| Formula | Space group | Case | Functional | Remark | Result |
|---|---|---|---|---|---|
| Ta4Mo5 | I4/mmm, no. 139 | - | HSE06 | - | DOS near EF (about ±0.2 eV) 0.510 states/eV per atom |
| CuFeSb | - | (100) slab, about 8 Å thick | PBEsol | - | DOS near EF (about ±0.2 eV) 0.661 states/eV per atom; spin polarisation near the Fermi level -21.83 %; maximum atom-resolved spin moment 2.466 μB |
| Pt3Ag7 | - | (110) slab, about 9 Å thick ({111} on the underlying cubic axes) | HSE06 | - | DOS near EF (about ±0.2 eV) 0.282 states/eV per atom |
| Sc2NiAg | P4/mmm, no. 123 | - | PET-OMat-S (machine-learned potential) | - | atomic volume 18.1 Å^3/atom |
| Ir3ZnGa2 | P4/mmm | (110) surface, 4.3 Å film | PET-MAD-S 1.6 (machine-learned potential) | - | specific surface energy 1.90 J m-2 |
| Ba2SrAu | P4/mmm | Ca substituting for Ba, 1 in 16 | r²SCAN+D4 | - | DOS near EF (about ±0.4 eV) 0.977 states/eV per atom |
| Ta2NbMoCo12 | C2, no. 5 | neutral Co vacancy defect (site 1 of 6), 32-atom cell, from the pure elements | LDA | doubtful: it includes the strain energy of another functional's geometry | formation energy E_f 2.43 eV |
| WMoS3Te | Pm, no. 6 | 2D form, 1 layer | r²SCAN+D3(BJ) | - | harmonic mean of the directional hole effective masses 3.424 mₑ |